At the DFT (r2SCAN) level, tetragonal MnCo5Ga4 (P4/mmm) shows an imaginary part of the interband dielectric function at 0.5 eV of 35, an imaginary part of the interband dielectric function at 0.75 eV of 27, an imaginary part of the interband dielectric function at 1 eV of 23, an imaginary part of the interband dielectric function at 1.25 eV of 23, an imaginary part of the interband dielectric function at 1.5 eV of 20 and an imaginary part of the interband dielectric function at 2 eV of 16.
At the r²SCAN shifted to the HSE06 gap level, triclinic Ag2Cu3Cl8 (P-1) shows a n(0) of 2.09, a high-frequency dielectric constant of 4.35, a n(589 nm) of 2.29, a Δn(λ → ∞) of 0.440, a birefringence at a wavelength of 589 nm of 0.872 and a direct optical absorption onset E_onset at 1 μm⁻¹ of 1.94 eV.
At the DFT (r2SCAN) level, CaScMg6 (P-6m2) shows a computed electronic band gap of 0.0 eV.
At the DFT (r2SCAN) level, tetragonal ScHfFeRu (P4mm) shows a magnetic moment of 0.0 μB/atom.
According to r²SCAN+rVV10, monoclinic RbZn2InCl6 (C2/c) has an E_form of -1.5 eV/atom.
According to DFT (r2SCAN), orthorhombic CeNiSn2 (Cmcm) has a crystal density of 7.84 g/cm3.
According to DFT (r2SCAN), hexagonal La5CrPb3 (P-62m) has a mean La Bader volume of 27.2 Å³, a mean Cr Bader volume of 27.5 Å³ and a mean Pb Bader volume of 43.1 Å³.
According to DFT (r2SCAN), orthorhombic Y3Sc2Al3 (Immm) has a magnetic moment of 0.0 μB/atom.
At the DFT (r2SCAN) level, monoclinic Ce2UTaN6 (P21/c) shows a Ce-projected spin moment magnitude from a calculation with spin-orbit coupling of 0.43 Bohr magnetons and a total ms (with SOC) of 0.96 μB per formula unit.
According to r²SCAN+U, monoclinic MgMnP2O7 (C2) has a mean Mg Bader volume of 4.8 Å³, a mean Mn Bader volume of 10.7 Å³, a mean P Bader volume of 2.7 Å³ and a mean O Bader volume of 14.3 Å³.
According to DFT (r2SCAN), monoclinic NiRuIr3 (P21/m) has a ρλ along the worst axis of 11.9 ×10⁻¹⁶ Ω m² and a current spin polarisation P of -16 %.
At the DFT (r2SCAN) level, tetragonal Y5Co2Pd (I4/mcm) shows a d ln μ/d ln V of the magnetic moment μ of 2.56 and a bulk modulus −V(∂P/∂V) of 65.1 GPa.